At the HSE06 level, an O vacancy near the interface of amorphous Al2O3 on β-Ga2O3(-201) (1.1 Å into the amorphous Al2O3 from interface 1) (remark: one site in one model; a lower structure may be missing; this method missed its lab check) shows a (+2/0) charge transition level above the VBM of β-Ga₂O₃ of 3.57 eV.